First-principles data

Crystal, Case, Functional, Remark, Result
rutile-type TiO2 with 1 substitutional La on the Ti sublattice and 1 interstitial Li per 16-formula-unit cell, "minimum-energy configuration among those examined, no residual stress, sp. gr. P1, rutile parent-cell axes (a ≤ b)", PBEsol on r²SCAN+rVV10 geometries, not checked against measurements; the rutile cell is partly reconstructed; the rutile cell can't hold a distortion that may lower it, mean Born effective charge of O along a -2.82 e; mean Born effective charge of O along b -2.87 e; mean Born effective charge of O along c -3.52 e; mean Born effective charge of Li along a 1.16 e; mean Born effective charge of Li along b 1.21 e; mean Born effective charge of Li along c 1.03 e
NaCl-type MgO supercell (16 f.u.) with 1 B substituting for Mg and 1 N substituting for O, "stress-free monoclinic Cm phase, most stable ordering found, pseudocubic frame with a ≤ b ≤ c", PBEsol on r²SCAN+rVV10 geometries, not checked against measurements, mean Born effective charge of O along a -1.95 e; mean Born effective charge of O along b -1.97 e; mean Born effective charge of O along c -1.97 e; mean Born effective charge of N along a -2.57 e; mean Born effective charge of N along b -1.99 e; mean Born effective charge of N along c -1.99 e
rock-salt CaO with 8 Zn for Ca in 16 formula units, "one quasi-random cell, stress-free, space group P1, pseudocubic axes a ≤ b ≤ c", PBEsol on r²SCAN+rVV10 geometries, not checked against measurements, mean Born effective charge of O along a -2.35 e; mean Born effective charge of O along b -2.32 e; mean Born effective charge of O along c -2.31 e